With DFT-PBEsol, we obtain for GaVC2 in P3m1, trigonal a bulk elastic modulus of 136 GPa. Calculations on Ga4AlSb3As2 in Imm2 with MACE-MPA-0 (machine-learned potential) yield a bulk elastic modulus of 51 GPa. With PET-OMat-S+D3(BJ) (machine-learned potential), we obtain for In2AlGaTe4 in P3m1, trigonal a bulk elastic modulus of 27 GPa. Calculations on AuCuCd2Pb2 in F222, orthorhombic with PET-MAD-S 1.6 (machine-learned potential) yield a bulk elastic modulus of 61 GPa. Calculations on Mg2Zn6S6SeTe in Cm with SevenNet-l3i5+D3(BJ) (machine-learned potential) yield a bulk elastic modulus of 65 GPa. Calculations on Al4AsP3 in Pm-3m, cubic with DFT-PBEsol yield a bulk elastic modulus of 104 GPa. With DFT-r2SCAN, we obtain for Ga4PAs2Sb in P-42m, tetragonal a bulk elastic modulus of 69 GPa. With PET-MAD-S 1.6+D3(BJ) (machine-learned potential), we obtain for Ti2Br3Cl5 in P1, triclinic a bulk elastic modulus of 13 GPa. Calculations on In2SeS in Pmn21, orthorhombic with DFT-PBEsol yield a bulk elastic modulus of 32 GPa. Calculations on HfZr3N4 in Pm-3m, cubic with DFT-PBEsol yield a bulk elastic modulus of 276 GPa. With DFT-PBE, we obtain for WCu5 in P6322, hexagonal a bulk elastic modulus of 167 GPa. Calculations on Sn3Ge9Si4 in P3m1 with PET-OMAD-S (machine-learned potential) yield a bulk elastic modulus of 62 GPa. Calculations on NaLi3Cr2O8 in C2/m, monoclinic with PET-OMAD-S (machine-learned potential) yield a bulk elastic modulus of 49 GPa. With DFT-PBEsol, we obtain for Ge3Si3N8 in R-3m, rhombohedral a bulk elastic modulus of 268 GPa. Calculations on zinc blende cadmium(II) sulfide with DFT-PBE yield a bulk elastic modulus of 54 GPa. As measured, CdS (wurtzite, P63mc) has a bulk modulus of 62.6 GPa. Calculations on Bh CoPt in P-6m2, hexagonal with MACE-MPA-0 (machine-learned potential) yield a bulk elastic modulus of 231 GPa. Calculations on SnC2Si9 in Cm, monoclinic with PET-OMAD-S (machine-learned potential) yield a bulk elastic modulus of 98 GPa. With DFT-PBEsol, we obtain for Mg2InSn in Cmmm, orthorhombic a bulk elastic modulus of 49 GPa. Calculations on TiNbN2 in Pmm2, orthorhombic with PET-OMat-S (machine-learned potential) yield a bulk elastic modulus of 275 GPa. Calculations on 2H-aluminium phosphide with revPBE yield a bulk elastic modulus of 80 GPa. As measured, AlP (F-43m) has a bulk modulus of 95 GPa. With SevenNet-l3i5+D3(BJ) (machine-learned potential), we obtain for CuAlNCl in P3m1, trigonal a bulk elastic modulus of 128 GPa. Calculations on HfTiN2 in P-6m2, hexagonal with PET-MAD-S 1.6 (machine-learned potential) yield a bulk elastic modulus of 234 GPa. Calculations on GeSi5C5Sn in P3m1, trigonal with GFN1-xTB (tight binding) yield a bulk elastic modulus of 160 GPa. Calculations on zinc blende SiGe with PET-OMAD-S (machine-learned potential) yield a bulk elastic modulus of 77 GPa.